First-principles data

formula, space group, system, theory, remark, result
monoclinic HfO2, P21/c, "Ba on Hf's site next to Nb on Hf's site, charge 0, spin 1/2, about C1 symmetry, nucleus: O with 2 Hf at 2.00 to 2.06 Å, 1 O at 2.04 Å and 1 Ba at 2.45 Å, 2.04 Å from the atom with the most spin", HSE, this charge is never the stable one, p-projected spin magnetization within the atom's PAW sphere 0.374 electrons
short-circuited TiN(111)/HfO2(001)/TiN(111) capacitor with a polar Pca2_1 film and Ti-terminated electrodes, -, "8 cation planes thick, rock-salt TiN strained to fit the film, abrupt single-domain model, polarization counted from cubic fluorite, with 1/2 O removed and 1/2 F added for each outermost cation at its top interface, at the top electrode", PBEsol with a finer k-mesh on r2SCAN+rVV10 geometries, the same calculation in r2SCAN+rVV10 missed its lab check; includes any change in the interface's bonding, n-type Schottky barrier for P away from the electrode relative to P toward it 0.27 eV
amorphous In-Ga-Zn-O (In:Ga:Zn = 3:1:1), -, "O atom (bonded to 1 In, 1 Ga and 2 Zn; 2.57 Å from the defect) at an O vacancy holding two H (charge +2; as one H on metal and a hydroxyl; the missing O was bonded to 2 In and 1 Ga; nearest metals Ga at 1.7 Å, In at 2.3 Å, In at 2.9 Å, In at 3.3 Å and Zn at 3.4 Å)", HSE06 on r2SCAN geometries, "such values missed their lab check; a learned potential made the glass; includes a lasting rearrangement of the glass; the sign means little, as η is near 1", nuclear quadrupole coupling constant C_Q of ¹⁷O 2.63 MHz
Al(CH3CH(CH2)CH3)3 adsorbed on Al/Ni-terminated NiAl(110) precovered with 1.8 CH2CHCH2 per nm², -, slab cell with a surface area of 1.64 nm², rev-vdW-DF2, -, nearest-neighbour Al_ads–Ni_surf distance 2.59 Å; shortest bond from adsorbate Al to surface Al 2.71 Å; nearest-neighbour C_ads–Al_surf distance 2.25 Å; longest aluminum-carbon bond length in the adsorbate 2.28 Å; maximum C-C bond length within the adsorbate 1.55 Å
cubic yttrium sesquioxide, "Ia-3, cubic", "point defect Bi_{Y}, charge -3, spin 1/2, on the Y site with 6 O at a mean 2.28 Å, about C1 symmetry, nucleus: O with 3 Y at 2.20 to 2.26 Å and 1 Bi at 2.36 Å, 2.36 Å from the atom with the most spin", PBEsol on HSE06 geometries, this charge is never the stable one, ¹⁷O A_iso -14.0 MHz; A_dip(¹⁷O) (A∥ = A_iso + 2A_dip) -7.57 MHz; e²qQ/h for ¹⁷O -2.85 MHz; spin density integrated over the atom's Voronoi cell 0.063 electrons
reaction Rh(Me-amd)(CO)2* → Rh(CH3NC(CH3)NCH2)(CO)2* + H* on Rh(111), -, "Me-amd: N,N'-dimethylacetamidinate", harmonic transition-state theory on RPBE//rev-vdW-DF2, a ligand is bound by another atom than usual, log10 k_fwd (s⁻¹) at 200 °C 10.9; log10 k_fwd (s⁻¹) at 300 °C 11.5; log10 k_fwd (s⁻¹) at 400 °C 11.9
"O-covered Ir(100) at a coverage of 20.4 O atoms/nm², starting from the clean surface", -, "reaction H2O(g) → O(surface) + H2(g), 1.18 nm² slab cell", r2SCAN+rVV10, "this method missed its lab check; a rebuilt layer, which a real surface needn't reach; r2SCAN+rVV10's magnetism here may be an artefact; this coverage is unstable against its neighbours, or a lower structure was missed", "cumulative average reaction energy up to this coverage, starting from zero 1.07 eV"
a 3-atom Ir cluster on bare monoclinic WO3(001), -, "lowest form found, unreacted with the surface", rev-vdW-DF2, the same calculation in r2SCAN+rVV10 missed its lab check, formation energy per atom relative to the bulk metal 2.96 eV; binding energy per atom relative to free atoms (positive = bound) 4.75 eV